Simulation summary

According to PBEsol on r²SCAN geometries, Re on Ti's site in Ti2N [P42/mnm] (rich limits set by the pure elements or spontaneous vacancies, ignoring other compounds) (remark: not checked against measurements) has a defect formation energy of dissolved Re, Ti-rich chemical potentials, bulk Re reference of 1.74 eV and a defect formation energy of dissolved Re, N-rich chemical potentials, bulk Re reference of -0.47 eV.
At the PBEsol on r²SCAN geometries level, titanium in an interstitial position (Ti_i) in TaN [P-62m] (remark: not checked against measurements; may not be converged with the cell's size) shows a dissolution energy of Ti, referenced to bulk Ti of 8.01 eV.
At the DD-PBE0 on r²SCAN geometries level, an Ni atom inserted into amorphous GeS2 (in charge state +1, E_F = (E_VBM + E_CBM)/2, averaged over the most favourable site per cell) (remark: not checked against measurements; a learned potential made the glass; the guest binds to a flaw of the glass in some cells) shows an E_sol (ref. free Ni atom) of -3.38 eV.
According to optB86b-vdW on r²SCAN geometries, W on Zr's site in ZrC [Fm-3m] (remark: not checked against measurements) has a dissolution energy of W with elemental bulk W and Zr as reference states of 1.69 eV.
According to RPBE on r²SCAN geometries, a cobalt substitutional on aluminum (Co_Al) in Mo3Al [Pm-3n] (remark: not checked against measurements) has a dissolution energy of Co with elemental bulk Co and Al as reference states of 1.42 eV.
According to PBEsol on rescaled r²SCAN geometries, S bound to the Au vacancy in AuAl2 [Fm-3m] (sulfur absorbed from gaseous S2 at a site bordered by 8 Al, counting the cost of creating the vacancy by moving one Au to its elemental phase) (remark: not checked against measurements) has an E_sol (no ZPE) of 0.63 eV and a ZPE-corrected solution energy (ZPE from r2SCAN) of 0.62 eV.
According to RPBE on r²SCAN geometries, a cadmium substitutional on scandium (Cd_Sc) in ScAl [Pm-3m] (element-rich limits at μ_i = μ_i(pure element) or where a vacancy formation energy reaches zero, other compounds neglected) (remark: not checked against measurements) has a defect formation energy of dissolved Cd, Sc-rich chemical potentials, bulk Cd reference of 1.18 eV and a defect formation energy of dissolved Cd, Al-rich chemical potentials, bulk Cd reference of 0.32 eV.
At the r2SCAN level, Os on N's site in Ta4N3 [I4/mmm] (vacancy-ordered rock-salt structure, the lowest of the inequivalent sites) (remark: not checked against measurements; the ideal crystal is unstable in this method) shows a defect formation energy of dissolved Os, chemical potentials set by bulk Os and N2 of 8.64 eV.
At the RPBE on r²SCAN geometries level, silver in an interstitial position (Ag_i) in Mo2C [Pbcn] (remark: not checked against measurements) shows a dissolution energy of Ag, referenced to bulk Ag of 6.90 eV.
According to RPBE on rescaled r²SCAN geometries, Ar bound to the Al vacancy in TiAl [P4/mmm] (Ar coordinated by 4 Ti and 4 Al, vacancy formation energy included, Ar referenced to Ar gas and removed Al to elemental Al) (remark: not checked against measurements; run without spin, though r2SCAN would give the crystal moments) has an E_sol (no ZPE) of 6.91 eV and a ZPE-corrected solution energy (ZPE from r2SCAN) of 6.94 eV.
According to RPBE on r²SCAN geometries, beryllium in an interstitial position (Be_i) in TiSi2 [Cmcm] (remark: not checked against measurements) has a dissolution energy of Be, referenced to bulk Be of 1.58 eV.
At the RPBE on rescaled r²SCAN geometries level, fluorine in an interstitial position (F_i) in WC [P-6m2] (lowest-energy site, F coordinated by 3 W and 6 C, F from HF with H2 as by-product) (remark: not checked against measurements) shows an E_sol (no ZPE) of 5.74 eV and a ZPE-corrected solution energy (ZPE from r2SCAN) of 5.76 eV.